According to DFT-LDA, antipolar orthorhombic (Pbca) Hf₀.₅Zr₀.₅O₂ doped with 6.25 cat.% Be, charge-compensated by oxygen vacancies on 3.12% of the O sites (stress-free, one quasi-random Hf15Zr15Be2O62 cell) (remark: not checked against measurements) has a total energy difference with respect to the polar Pca2_1 polymorph of 5.7 meV per formula unit.
At the r2SCAN on HSE06 geometries level, C on N's site next to a vacancy of Al in wurtzite AlN [P63mc] (charge -1, spin 1/2, about Cs symmetry, nucleus: Al with 4 N at 1.80 to 1.91 Å, 3.79 Å from the atom with the most spin, mean of 2 alike) (remark: this charge is never the stable one; the isotropic part lacks core polarization) shows a ²⁷Al isotropic hyperfine coupling constant of -3.57 MHz and a ²⁷Al anisotropic hyperfine constant b (A∥ = a + 2b) of 0.28 MHz.
According to DFT (PBEsol), rutile TiO2 with 1 Sn for Ti in 8 formula units ((110) film clamped to the lattice of MoO2, space group Cm) (remark: not checked against measurements) has a strain energy with respect to the stress-free structure of 193.6 meV per formula unit, a ⟨σ_∥⟩ (tension positive) of -12.1 GPa, an ε_in-plane imposed through the basal lattice constant (tensile strain positive) of 4.82 % and an in-plane epitaxial strain applied through c (positive for tension) of -6.74 %.
At the DFT-LDA level, perovskite SrTiO₃:Ba (7 Ba_Sr per 8 f.u.) (one quasi-random cell, stress-free, space group R3m, pseudocubic axes a ≤ b ≤ c) (remark: not checked against measurements; the cell is polar, so this may be a frozen ferroelectric's response; omits the quantum motion that keeps real SrTiO3 non-polar; includes local shifts around the defects) shows a polarization P from ionic displacements and formal charges of 16.5 μC cm⁻².